Simulation summary

* (Sc, V):HfO₂, antipolar orthorhombic Pbca, Sc/(all cations) = 3.12%, V/(all cations) = 3.12%, no applied stress, one SQS realization with cell contents Hf₃₀ScVO₆₄: r2SCAN+rVV10 effective CN of O 3.4, average bond distance of O to its bonded neighbors 2.119 Å